Calculated properties

tetragonal In2ZnGeN4 (space group I-42m) by DFT (r2SCAN) => B/G ratio 2.19, longitudinal wave velocity 6.21 km/s, transverse sound velocity 3.31 km/s, mean sound velocity vm 3.70 km/s, Debye characteristic temperature 464 K, minimum lattice thermal conductivity 1.3 W/m·K
monoclinic Sn7Co2Ca6 (space group C2/m) by DFT (r2SCAN) => number of electrons in occupied 3d states per Co atom 7.9, occupied Co 3d band centre relative to EF -2.06 eV, number of electrons in occupied 5s states per Sn atom 1.6, occupied Sn 5s band centre relative to EF -7.28 eV, number of electrons in occupied 5p states per Sn atom 3.5, occupied Sn 5p band centre relative to EF -2.15 eV
CsMnZrSe3 (space group Cmcm) by r2SCAN+rVV10 => net magnetization 0.7 μ_B/atom
triclinic Au2BaGeSeS3 (space group P1) by r2SCAN+rVV10 => magnitude of the Ge quadrupole coupling constant 3.14 MHz, highest zero-field quadrupole resonance frequency of the Ge nuclei 0.481 MHz, Vzz(Se) -29.1 ×10²¹ V/m², asymmetry parameter η of the Se EFG tensor 0.83